According to AM05, MnCaSSe [Cm] has a net spin moment of 0.00 Bohr magnetons per atom.